| formula | symmetry | theory | calculated band gap [eV] |
|---|---|---|---|
| RuCuNiPt | No. 47 | LDA | 0.00 |